Relaxed structures from a DFT study of these cases:
- the sublimation Ga2(C5H9O2)2(C4H9)4(s) → Ga2(C5H9O2)2(C4H9)4(g) (C5H9O2 has SMILES [O-]CC1CCCO1, C4H9 has SMILES [CH2-]C(C)C); molecular crystal, hypothetical packing copied from the Al analogue
- the sublimation 1/2 Ga2(C5H9O2)2(C4H9)4(s) → GaC13H27O2(g) (C5H9O2 has SMILES [O-]CC1CCCO1, C4H9 has SMILES [CH2-]C(C)C); molecular crystal, hypothetical packing copied from the Al analogue
- gaseous Ga2(C5H9O2)2(C4H9)4 in the saturated vapor over solid Ga2(C5H9O2)2(C4H9)4 (C5H9O2 has SMILES [O-]CC1CCCO1, C4H9 has SMILES [CH2-]C(C)C); molecular crystal, hypothetical packing copied from the Al analogue
- gaseous GaC13H27O2 in the saturated vapor over solid Ga2(C5H9O2)2(C4H9)4 (C5H9O2 has SMILES [O-]CC1CCCO1, C4H9 has SMILES [CH2-]C(C)C); molecular crystal, hypothetical packing copied from the Al analogue
- gaseous Ga2(C5H9O2)2(C4H9)4 (C5H9O2 has SMILES [O-]CC1CCCO1, C4H9 has SMILES [CH2-]C(C)C); hypothetical packing copied from the Al analogue
- gaseous GaC13H27O2, the monomer of Ga2(C5H9O2)2(C4H9)4 (C5H9O2 has SMILES [O-]CC1CCCO1, C4H9 has SMILES [CH2-]C(C)C); hypothetical packing copied from the Al analogue

They can include metastable forms, forms that only their symmetry keeps from distorting, and reference structures, such as a clean host or a free molecule. Many lattices were held, and may come from another functional.

The crystal (Ga2(C5H9O2)2(C4H9)4), relaxed in rev-vdW-DF2 with the lattice free:
{"group": "P-1", "cell": {"a": 9.114, "b": 9.577, "c": 10.087, "alpha": 86.45, "beta": 68.29, "gamma": 63.39}, "sites": [["C", "2i", 0.0834, 0.3082, 0.1859], ["C", "2i", 0.0931, 0.541, 0.7776], ["C", "2i", 0.1001, 0.2382, 0.3233], ["C", "2i", 0.1024, 0.1895, 0.0776], ["C", "2i", 0.2066, 0.6094, 0.2753], ["C", "2i", 0.218, 0.6869, 0.1382], ["C", "2i", 0.2518, 0.0257, 0.6787], ["C", "2i", 0.3327, 0.7876, 0.2585], ["C", "2i", 0.3416, 0.6326, 0.316], ["C", "2i", 0.4013, 0.8385, 0.8313], ["C", "2i", 0.4267, 0.8961, 0.6825], ["C", "2i", 0.488, 0.2233, 0.8379], ["C", "2i", 0.4923, 0.2402, 0.4356], ["Ga", "2i", 0.3326, 0.9972, 0.9893], ["H", "2i", 0.0022, 0.8485, 0.8735], ["H", "2i", 0.0031, 0.8008, 0.6245], ["H", "2i", 0.0714, 0.6735, 0.3578], ["H", "2i", 0.0774, 0.25, 0.9854], ["H", "2i", 0.0832, 0.3256, 0.4012], ["H", "2i", 0.1028, 0.7236, 0.1085], ["H", "2i", 0.1054, 0.4873, 0.8754], ["H", "2i", 0.1071, 0.4524, 0.7026], ["H", "2i", 0.1489, 0.9853, 0.7097], ["H", "2i", 0.1924, 0.3409, 0.1351], ["H", "2i", 0.199, 0.1314, 0.7536], ["H", "2i", 0.2062, 0.568, 0.7263], ["H", "2i", 0.2307, 0.1355, 0.2994], ["H", "2i", 0.2384, 0.4849, 0.2601], ["H", "2i", 0.2629, 0.8867, 0.3451], ["H", "2i", 0.2695, 0.0622, 0.5702], ["H", "2i", 0.3003, 0.7957, 0.8596], ["H", "2i", 0.3109, 0.6378, 0.4322], ["H", "2i", 0.34, 0.6103, 0.0455], ["H", "2i", 0.3616, 0.3313, 0.4403], ["H", "2i", 0.4049, 0.2445, 0.7746], ["H", "2i", 0.4176, 0.3262, 0.9222], ["H", "2i", 0.4201, 0.7034, 0.585], ["H", "2i", 0.4738, 0.2636, 0.1732], ["H", "2i", 0.4743, 0.1992, 0.5425], ["H", "2i", 0.4761, 0.5344, 0.2618], ["H", "2i", 0.479, 0.0538, 0.3414], ["O", "2i", 0.225, 0.8278, 0.1715], ["O", "2i", 0.4862, 0.9184, 0.1002]]}

A free molecule (26 C, 2 Ga, 54 H and 4 O atoms), relaxed in rev-vdW-DF2:
86
pbc="F F F"
H 2.81 -4.792 -0.852
H 2.539 -4.17 0.797
H 4.063 -3.808 -0.05
H 4.019 -2.183 -2.093
H 2.479 -1.455 -2.599
H 2.76 -3.198 -2.842
H 1.037 3.238 0.487
H 0.399 4.582 -0.497
H 2.144 4.207 -0.513
H 0.323 4.389 -3.03
H 0.854 2.886 -3.833
H 2.057 3.976 -3.1
H -2.81 4.792 0.852
H -2.539 4.17 -0.797
H -4.063 3.808 0.05
H -4.019 2.183 2.093
H -2.479 1.455 2.599
H -2.76 3.198 2.842
H -1.037 -3.238 -0.487
H -0.399 -4.582 0.497
H -2.144 -4.207 0.513
H -0.323 -4.389 3.03
H -0.854 -2.886 3.833
H -2.057 -3.976 3.1
H 4.808 1.277 1.827
H 3.971 -0.163 2.496
H -4.808 -1.277 -1.827
H -3.971 0.163 -2.496
H -0.265 0.743 3.108
H 0.981 -0.475 2.698
H 0.265 -0.743 -3.108
H -0.981 0.475 -2.698
H 4.121 2.645 3.747
H 4.493 1.094 4.551
H -4.121 -2.645 -3.747
H -4.493 -1.094 -4.551
H 2.15 0.416 4.519
H 1.972 2.162 4.823
H -2.15 -0.416 -4.519
H -1.972 -2.162 -4.823
H 1.291 2.576 2.559
H -1.291 -2.576 -2.559
H 1.272 -2.814 -0.87
H -0.095 2.397 -1.578
H -1.272 2.814 0.87
H 0.095 -2.397 1.578
H 3.642 -1.193 0.216
H 2.289 -1.738 1.215
H 2.949 2.017 -1.379
H 1.992 1.136 -2.572
H -3.642 1.193 -0.216
H -2.289 1.738 -1.215
H -2.949 -2.017 1.379
H -1.992 -1.136 2.572
O 2.754 1.374 1.742
O -2.754 -1.374 -1.742
O 0.203 0.615 1.089
O -0.203 -0.615 -1.089
C 2.974 -3.928 -0.186
C 2.93 -2.356 -2.151
C 1.135 3.762 -0.474
C 1.044 3.555 -2.978
C -2.974 3.928 0.186
C -2.93 2.356 2.151
C -1.135 -3.762 0.474
C -1.044 -3.555 2.978
C 3.949 0.941 2.426
C -3.949 -0.941 -2.426
C 0.6 0.539 2.447
C -0.6 -0.539 -2.447
C 3.848 1.58 3.804
C -3.848 -1.58 -3.804
C 2.35 1.42 4.106
C -2.35 -1.42 -4.106
C 1.692 1.56 2.725
C -1.692 -1.56 -2.725
C 2.359 -2.646 -0.76
C 0.935 2.8 -1.648
C -2.359 2.646 0.76
C -0.935 -2.8 1.648
C 2.566 -1.452 0.184
C 1.933 1.631 -1.583
C -2.566 1.452 -0.184
C -1.933 -1.631 1.583
Ga 1.529 0.171 -0.306
Ga -1.529 -0.171 0.306

A free molecule (26 C, 2 Ga, 54 H and 4 O atoms), relaxed in rev-vdW-DF2:
86
pbc="F F F"
H 2.976 -4.689 -0.755
H 2.712 -4.027 0.88
H 4.207 -3.637 -0.007
H 4.066 -2.081 -2.099
H 2.493 -1.42 -2.592
H 2.827 -3.159 -2.791
H 0.942 3.305 0.443
H 0.198 4.594 -0.542
H 1.958 4.309 -0.618
H 1.799 4.013 -3.191
H 0.051 4.348 -3.069
H 0.624 2.855 -3.861
H -4.207 3.637 0.007
H -2.976 4.689 0.755
H -2.712 4.027 -0.88
H -4.066 2.081 2.099
H -2.493 1.42 2.592
H -2.827 3.159 2.791
H -0.942 -3.305 -0.443
H -0.198 -4.594 0.542
H -1.958 -4.309 0.618
H -1.799 -4.013 3.191
H -0.051 -4.348 3.069
H -0.624 -2.855 3.861
H 4.761 1.543 1.757
H 4.014 0.064 2.448
H -4.761 -1.543 -1.757
H -4.014 -0.064 -2.448
H -0.269 0.766 3.101
H 1.027 -0.397 2.69
H 0.269 -0.766 -3.101
H -1.027 0.397 -2.69
H 4.022 2.888 3.674
H 4.487 1.366 4.486
H -4.022 -2.888 -3.674
H -4.487 -1.366 -4.486
H 2.184 0.561 4.484
H 1.916 2.297 4.781
H -2.184 -0.561 -4.484
H -1.916 -2.297 -4.781
H 1.195 2.663 2.521
H -1.195 -2.663 -2.521
H 1.367 -2.77 -0.802
H -0.226 2.371 -1.566
H -1.367 2.77 0.802
H 0.226 -2.371 1.566
H 3.695 -1.027 0.182
H 2.39 -1.595 1.231
H 2.834 2.131 -1.444
H 1.896 1.194 -2.608
H -3.695 1.027 -0.182
H -2.39 1.595 -1.231
H -2.834 -2.131 1.444
H -1.896 -1.194 2.608
O 2.703 1.524 1.696
O -2.703 -1.524 -1.696
O 0.185 0.64 1.079
O -0.185 -0.64 -1.079
C 3.121 -3.8 -0.118
C 2.983 -2.292 -2.129
C 0.975 3.813 -0.531
C 0.811 3.549 -3.026
C -3.121 3.8 0.118
C -2.983 2.292 2.129
C -0.975 -3.813 0.531
C -0.811 -3.549 3.026
C 3.929 1.166 2.369
C -3.929 -1.166 -2.369
C 0.598 0.595 2.434
C -0.598 -0.595 -2.434
C 3.808 1.81 3.743
C -3.808 -1.81 -3.743
C 2.325 1.572 4.064
C -2.325 -1.572 -4.064
C 1.645 1.669 2.69
C -1.645 -1.669 -2.69
C 2.449 -2.559 -0.718
C 0.781 2.818 -1.678
C -2.449 2.559 0.718
C -0.781 -2.818 1.678
C 2.63 -1.33 0.184
C 1.834 1.697 -1.624
C -2.63 1.33 -0.184
C -1.834 -1.697 1.624
Ga 1.516 0.235 -0.324
Ga -1.516 -0.235 0.324

A free molecule (13 C, 1 Ga, 27 H and 2 O atoms), relaxed in rev-vdW-DF2:
43
pbc="F F F"
H 3.378 1.59 -3.717
H 3.369 -0.12 -3.211
H 4.209 1.096 -2.219
H 2.778 2.823 -0.841
H 1.008 2.831 -1.064
H 2.072 3.315 -2.401
H -2.522 0.158 1.378
H -3.43 1.058 2.618
H -2.122 -0.049 3.108
H -2.406 3.045 3.776
H -0.703 3.485 3.483
H -1.096 2.008 4.395
H -2.314 -0.663 -2.288
H -0.545 -0.928 -2.323
H 0.692 -2.939 1.474
H 1.228 -2.725 -0.228
H -1.252 -4.25 0.772
H -0.025 -4.833 -0.387
H -0.764 -3.226 -2.091
H -2.319 -3.732 -1.38
H -2.488 -1.706 -0.074
H 1.173 0.982 -2.704
H -1.742 2.493 1.427
H 2.795 0.327 -0.174
H 2.007 -0.859 -1.222
H 0.31 0.586 2.7
H 0.721 2.131 1.958
O -1.24 0.538 -0.99
O -0.466 -1.637 0.365
C 3.318 0.917 -2.845
C 1.968 2.611 -1.56
C -2.432 0.682 2.34
C -1.407 2.64 3.546
C -1.406 -0.688 -1.653
C 0.351 -2.837 0.434
C -0.575 -3.945 -0.042
C -1.359 -3.244 -1.162
C -1.547 -1.823 -0.638
C 2.038 1.156 -2.035
C -1.417 1.824 2.247
C 1.934 0.179 -0.852
C -0.01 1.302 1.919
Ga 0.238 0.427 0.163

A free molecule (13 C, 1 Ga, 27 H and 2 O atoms), relaxed in rev-vdW-DF2:
43
pbc="F F F"
H -2.923 3.478 -0.775
H -2.553 2.164 -1.924
H -1.513 3.606 -1.857
H -0.011 3.997 0.223
H -0.021 2.809 1.552
H -1.446 3.85 1.266
H 1.645 -2.892 -1.368
H 2.045 -2.431 -3.046
H 0.883 -1.462 -2.112
H 3.994 0.69 -2.1
H 2.26 0.674 -2.504
H 3.406 -0.274 -3.479
H -0.275 0.071 3.799
H -1.174 0.734 2.404
H -1.394 -2.112 -0.893
H -2.164 -0.666 -0.151
H -2.031 -3.516 1.008
H -3.487 -2.496 0.843
H -2.716 -0.963 2.581
H -2.146 -2.518 3.237
H 0.134 -2.038 2.613
H -1.854 1.548 0.395
H 3.888 -1.752 -1.55
H 0.592 2.117 -1.382
H -0.506 0.77 -1.649
H 3.542 -0.069 0.28
H 2.699 -1.587 0.596
O 0.901 0.538 2.165
O -0.386 -1.349 0.738
C -2.105 2.906 -1.244
C -0.643 3.278 0.774
C 1.823 -2.037 -2.041
C 3.169 0.051 -2.454
C -0.315 0.081 2.69
C -1.64 -1.617 0.057
C -2.406 -2.481 1.046
C -2.053 -1.824 2.391
C -0.614 -1.337 2.205
C -1.213 2.235 -0.192
C 2.958 -1.147 -1.524
C -0.091 1.422 -0.856
C 2.714 -0.709 -0.074
Ga 1.026 0.257 0.311
